Simulation summary

crystal	system	functional	remark	shortest bond from adsorbate C to surface Ga [Å]	largest change in C-H bond length on adsorption [Å]
CH4 adsorbed on bare β-Ga2O3(010)	coverage 0.73 per nm², intact	r2SCAN+rVV10	the surface is metastable, as it has a lower form	2.59	0.015